DFT results

At the optB88-vdW level, S2Se2SnTa (P3m1) (under biaxial strain of -2.4% in the (0001) plane) (remark: doubtful) shows an E(ε) − E(0) of 13.12 meV/atom.
At the PET-OMAD-S (machine-learned potential) level, MoNb (Cmm2) (under biaxial strain of -1.5% in the (001) plane) shows an E(ε) − E(0) of 6.017 meV/atom and a mean in-plane stress (negative in compression) of -4.007 GPa.
At the DFT (PBEsol) level, ordered Sr0.5Ca0.5TiO3 (I-42m) (under +1.5% shear between [100] and [001]) shows an E(ε) − E(0) of -0.388 meV/atom and a shear stress τ of 1.292 GPa.
At the DFT (PBEsol) level, GeO6Si2 (C222) (ε_biax = +1.6% in the (001) plane, all other strains zero) shows an E(ε) − E(0) of 5.338 meV/atom and a mean in-plane stress (negative in compression) of 3.826 GPa.
At the rigid-ion Morse (force field) level, ordered Sn0.25Ge0.25Si0.5O2 (Imm2) (under biaxial strain of +1% in the (010) plane) shows an E(ε) − E(0) of 3.622 meV/atom and a mean in-plane stress (negative in compression) of 5.967 GPa.
At the DFT-LDA level, CdCl2 (cadmium chloride) (R-3m) (under biaxial strain of +4.5% in the (0001) plane) shows an E(ε) − E(0) of 19.70 meV/atom and a mean in-plane stress (negative in compression) of 2.943 GPa.
According to PET-OMat-S (machine-learned potential), InNbO4 (Cmmm) (+3.6% biaxial strain in the (010) plane) has an E(ε) − E(0) of 46.63 meV/atom and a mean in-plane stress (negative in compression) of 14.81 GPa.
According to DFT (PBEsol), wurtzite gallium nitride (ε_biax = +1.5% in the (0001) plane, all other strains zero) has an E(ε) − E(0) of 7.070 meV/atom and a mean in-plane stress (negative in compression) of 6.617 GPa.
At the DFT-LDA level, Ge13Sn (Cm) (under biaxial strain of -1% in the (010) plane) shows an E(ε) − E(0) of 2.342 meV/atom and a mean in-plane stress (negative in compression) of -1.692 GPa.
At the PET-OMat-S (machine-learned potential) level, AlIn3NSb3 (Pmm2) (under biaxial strain of -1% in the (001) plane) shows an E(ε) − E(0) of 1.095 meV/atom and a mean in-plane stress (negative in compression) of -0.596 GPa.
At the DFT (PBEsol) level, GaInO3 (R3c) (ε_[0001] = +3%, uniaxial) shows an E(ε) − E(0) of 5.871 meV/atom and a uniaxial stress (tension positive) of 5.737 GPa.
According to r2SCAN meta-GGA, ordered CdS0.5Se0.5 (P-4m2) (under biaxial strain of +1.5% in the (001) plane) has an E(ε) − E(0) of 1.511 meV/atom and a mean in-plane stress (negative in compression) of 0.636 GPa.
According to PBE+D3(BJ), InGaSSe (P-6m2) (+1.5% biaxial strain in the (0001) plane, other dimensions held) has an E(ε) − E(0) of 3.576 meV/atom and a mean in-plane stress (negative in compression) of 1.463 GPa.
At the PET-OMAD-S (machine-learned potential) level, Al2AsGa4P5 (Pmm2) (-1.5% strain along [010], no Poisson relaxation) shows an E(ε) − E(0) of 2.119 meV/atom and a uniaxial stress (tension positive) of -2.218 GPa.
According to PET-OMat-S (machine-learned potential), half-Heusler BiDyPt (under biaxial strain of -1% in the (001) plane) has an E(ε) − E(0) of 2.406 meV/atom and a mean in-plane stress (negative in compression) of -1.541 GPa.
At the rigid-ion Morse (force field) level, ZrO2 (P42/nmc) (-4.5% biaxial strain in the (100) plane, other dimensions held) (remark: doubtful) shows an E(ε) − E(0) of 116.0 meV/atom and a mean in-plane stress (negative in compression) of -42.55 GPa.